Within r2SCAN, a neutral Pb vacancy in Cs2AgPbCl6 (I4/mmm) (40-atom cell) is found to have an average outward relaxation of the first-neighbor shell around the defect of 0.229 Å and a displacement d_max of the most displaced host atom of 0.235 Å.

A neutral Cu vacancy (site 2 of 3) in Cu5S4 (I-42m) (36-atom cell) was studied in PBEsol, where its average outward relaxation of the first-neighbor shell around the defect equals 0.102 Å and its displacement d_max of the most displaced host atom equals 0.325 Å.

A neutral Sr vacancy in SrPt4Ga2 (P42/mnm) (28-atom cell) was studied in r2SCAN, where its average outward relaxation of the first-neighbor shell around the defect equals -0.076 Å and its displacement d_max of the most displaced host atom equals 0.635 Å.

Within r2SCAN, neutral antisite aluminum on the gallium sublattice (site 3 of 3) in InGa3Al3As7 (Cm) (42-atom supercell) is found to have an average outward relaxation of the first-neighbor shell around the defect of -0.002 Å and a displacement d_max of the most displaced host atom of 0.005 Å.

Within r2SCAN, a neutral zinc vacancy defect (site 3 of 4) in Mg3RhZn8 (Cm) (36-atom supercell) (remark: doubtful: a label or description may not fit the structure that was computed) is found to have an average outward relaxation of the first-neighbor shell around the defect of -0.190 Å and a displacement d_max of the most displaced host atom of 2.143 Å.

Within r2SCAN+rVV10, a neutral bismuth vacancy defect (next to 3 Bi and 3 Se) in SnBiSe (P3m1) (24-atom supercell) is found to have an average outward relaxation of the first-neighbor shell around the defect of -0.192 Å and a displacement d_max of the most displaced host atom of 1.107 Å.

A neutral molybdenum vacancy defect (site 1 of 3) in Ta4WMo5 (P4/mmm) (40-atom supercell) was studied in r2SCAN, where its average outward relaxation of the first-neighbor shell around the defect equals -0.019 Å and its displacement d_max of the most displaced host atom equals 0.025 Å.

Neutral antisite sulfur on the selenium sublattice (site 3 of 3) in In8Te3Se3S2 (Pm) (32-atom supercell) was studied in r2SCAN+D3(BJ), where its average outward relaxation of the first-neighbor shell around the defect equals -0.029 Å and its displacement d_max of the most displaced host atom equals 0.037 Å.

Neutral antisite aluminum on the arsenic sublattice in InAl4AsSb4 (R3m) (70-atom supercell) was studied in r2SCAN, where its average outward relaxation of the first-neighbor shell around the defect equals 0.043 Å and its displacement d_max of the most displaced host atom equals 0.129 Å.

Within PBEsol, a neutral germanium vacancy defect (next to 4 S, 1 Se and 1 Te) in Ge5S2Se2Te (Cm) (30-atom supercell) is found to have an average outward relaxation of the first-neighbor shell around the defect of 0.075 Å and a displacement d_max of the most displaced host atom of 0.357 Å.

A neutral Sc-on-La antisite in La3Y3ScSe8 (R-3m) (30-atom cell) was studied in r2SCAN, where its average outward relaxation of the first-neighbor shell around the defect equals -0.158 Å and its displacement d_max of the most displaced host atom equals 0.164 Å.

A neutral Pt vacancy (next to 4 Se and 2 Te) in Pt5S2Se6Te2 (Cm) (30-atom cell) was studied in r2SCAN+D3(BJ), where its average outward relaxation of the first-neighbor shell around the defect equals 0.025 Å and its displacement d_max of the most displaced host atom equals 0.162 Å.

A neutral platinum vacancy defect (6-fold site) in CaCu5-type SrPt5 (36-atom supercell) was studied in r2SCAN, where its average outward relaxation of the first-neighbor shell around the defect equals -0.030 Å and its displacement d_max of the most displaced host atom equals 0.122 Å.

Within r2SCAN, a neutral iridium vacancy defect (site 1 of 3) in La2Ir4CuGa3 (P-4m2) (30-atom supercell) is found to have an average outward relaxation of the first-neighbor shell around the defect of -0.122 Å and a displacement d_max of the most displaced host atom of 0.151 Å.

A neutral manganese vacancy defect in Sc2MnNi2 (C2/m) (30-atom supercell) was studied in r2SCAN, where its average outward relaxation of the first-neighbor shell around the defect equals 0.036 Å and its displacement d_max of the most displaced host atom equals 0.041 Å.

Within r2SCAN+rVV10, a neutral Te vacancy in PtSeTe (P3m1) (27-atom cell) is found to have an average outward relaxation of the first-neighbor shell around the defect of 0.033 Å and a displacement d_max of the most displaced host atom of 0.119 Å.

A neutral Ni vacancy in MgNiO3 (R-3) (40-atom cell) was studied in r2SCAN, where its average outward relaxation of the first-neighbor shell around the defect equals 0.165 Å and its displacement d_max of the most displaced host atom equals 0.221 Å.

Within r2SCAN, a neutral copper vacancy defect in Li5CuO4 (C2/m) (40-atom supercell) is found to have an average outward relaxation of the first-neighbor shell around the defect of 0.144 Å and a displacement d_max of the most displaced host atom of 0.153 Å.

Within PBEsol, a neutral zinc vacancy defect (site 2 of 2) in BeCd3Zn2Te6 (P1) (24-atom supercell) is found to have an average outward relaxation of the first-neighbor shell around the defect of -0.203 Å and a displacement d_max of the most displaced host atom of 0.280 Å.

Within r2SCAN, neutral antisite germanium on the tin sublattice (site 1 of 2) in SnSi2Ge3 (Pmm2) (24-atom supercell) is found to have an average outward relaxation of the first-neighbor shell around the defect of -0.129 Å and a displacement d_max of the most displaced host atom of 0.131 Å.

A neutral In vacancy (site 3 of 4) in In7As5Sb2 (Immm) (28-atom cell) was studied in r2SCAN, where its average outward relaxation of the first-neighbor shell around the defect equals 0.080 Å and its displacement d_max of the most displaced host atom equals 0.149 Å.

A neutral indium vacancy defect (site 3 of 3) in CoIn6 (P4/mmm) (28-atom supercell) was studied in r2SCAN, where its average outward relaxation of the first-neighbor shell around the defect equals -0.195 Å and its displacement d_max of the most displaced host atom equals 1.437 Å.

A neutral silver vacancy defect in BaAg2VS4 (I222) (32-atom supercell) was studied in PBEsol, where its average outward relaxation of the first-neighbor shell around the defect equals 0.051 Å and its displacement d_max of the most displaced host atom equals 0.339 Å.

Neutral antisite hafnium on the zirconium sublattice in Hf3ZrNb2N6 (P-6m2) (48-atom supercell) was studied in r2SCAN, where its average outward relaxation of the first-neighbor shell around the defect equals -0.022 Å and its displacement d_max of the most displaced host atom equals 0.022 Å.